La3FeBi (space group R3m)
functional: HSE12s+SOC
calculated Eg: 0.0 eV

BaAu2P4 (space group Fddd), +2% biaxial strain in the (010) plane
functional: DFT-HSE06
calculated Eg: 0.7 eV

Cu2ZnSnS4 (space group I-42m)
functional: DFT-r2SCAN
calculated Eg: 0.3 eV

monoclinic Na₂YBiSe₄ (space group P2/m)
functional: DFT-HSE06
calculated Eg: 2.3 eV

tetragonal Pb₄S₂SeTe (space group P4mm)
functional: DFT-r2SCAN
calculated Eg: 0.6 eV

orthorhombic Y₂PdCuAl₄ (space group Amm2)
functional: DFT-HSE06
calculated Eg: 0.0 eV

tetragonal KRbH₂I₄ (space group I422)
functional: HISS
calculated Eg: 5.1 eV

Pb3SnS4 (space group Amm2)
functional: optB86b-vdW
calculated Eg: 0.8 eV

monoclinic NaLiH₂S₂ (space group C2)
functional: PBEsol+D3(BJ)
calculated Eg: 3.2 eV

open-framework Si (Si24), under biaxial strain of +1% in the (010) plane
functional: DFT-HSE06
calculated Eg: 1.0 eV
experiment: unstrained Si (orthorhombic o-Si24 (CAS zeolite type), Cmcm): band gap 1.3 eV (quasidirect, approximate)

CrIr5 (space group Cmmm), on the lattice of CrCu5
functional: DFT-r2SCAN
calculated Eg: 0.0 eV

AlB3As4 (space group R3m)
functional: DFT-HSE06
calculated Eg: 0.6 eV